* Si vacancy with added 2 H near the interface of SiO2 on the polar faces of 4H-SiC, 0.7 Å inside 4H-SiC from interface 1, SiO2/4H-SiC on the (0001) Si face: HSE06 (remark: one site in one model; a broken-symmetry spin state) net spin moment (charge state 0) 0.00 μB, largest Hirshfeld spin of one atom, on C (charge state 0) -0.58 μB